Li₂KRbSe₂ [P4mm], neutral potassium-on-rubidium antisite, 48 atoms/cell; HSE12; computed largest spacing between adjacent energy levels near the Fermi level: 3.703 eV; computed energy separation between the highest filled and lowest empty states: 3.703 eV
Ag₂BaGeSeTe₃ [P1], chlorine at the tellurium position (site 3 of 3), 1/12 substitution; DFT (PBEsol); computed largest spacing between adjacent energy levels near the Fermi level: 0.369 eV; computed energy separation between the highest filled and lowest empty states: 0.000 eV
HfZrN2O [I4mm], neutral O vacancy, 25-atom cell; TASK; computed largest spacing between adjacent energy levels near the Fermi level: 1.411 eV; computed energy separation between the highest filled and lowest empty states: 1.254 eV
HgCd₂Mg₂Te₅ [C2], neutral magnesium vacancy, 30 atoms/cell; HSE06 hybrid DFT (remark: doubtful: the run may have ended in a false, metastable or unconverged electronic or spin state); computed largest spacing between adjacent energy levels near the Fermi level: 1.726 eV; computed energy separation between the highest filled and lowest empty states: 0.000 eV
molybdenum oxytetrachloride [I4], fluorine at the oxygen position, 1/4 substitution; DD-r2SCANH (remark: doubtful: the run may have ended in a false, metastable or unconverged electronic or spin state); computed largest spacing between adjacent energy levels near the Fermi level: 1.518 eV
silver tricyanomethanide [Ima2]; HSE06+D3(BJ); computed largest spacing between adjacent energy levels near the Fermi level: 4.720 eV; computed energy separation between the highest filled and lowest empty states: 4.720 eV
GaInSe₃ [C2/m], mercury at the gallium position, 1/6 substitution; TPSSh; computed largest spacing between adjacent energy levels near the Fermi level: 0.791 eV; computed energy separation between the highest filled and lowest empty states: 0.000 eV
Ba2SnTe3 [P-3m1]; r2SCAN meta-GGA; computed largest spacing between adjacent energy levels near the Fermi level: 1.668 eV; computed energy separation between the highest filled and lowest empty states: 1.668 eV
tetragonal scheelite bismuth vanadate [I4₁/a], silver at the bismuth position, 1/4 substitution; HSE06 hybrid DFT; computed largest spacing between adjacent energy levels near the Fermi level: 2.272 eV; computed energy separation between the highest filled and lowest empty states: 1.114 eV
Al₃Ga₂In₂N₇ [R3m], neutral indium vacancy (site 1 of 2), 42 atoms/cell; HSE06 hybrid DFT; computed largest spacing between adjacent energy levels near the Fermi level: 0.624 eV; computed energy separation between the highest filled and lowest empty states: 0.624 eV; net magnetic moment of the simulation cell (spin only): 3 Bohr magnetons; maximum atom-resolved spin moment: 0.620 Bohr magnetons
Ba2CaSnSe4 [P2/m], Bi substituting for Sn, 1 in 4; sX-LDA; computed largest spacing between adjacent energy levels near the Fermi level: 1.237 eV; computed energy separation between the highest filled and lowest empty states: 0.222 eV; net magnetic moment of the simulation cell (spin only): 1 Bohr magnetons; maximum atom-resolved spin moment: 0.313 Bohr magnetons
Ga3Al3PAs5 [Pmm2]; WC; computed largest spacing between adjacent energy levels near the Fermi level: 1.375 eV; computed energy separation between the highest filled and lowest empty states: 1.375 eV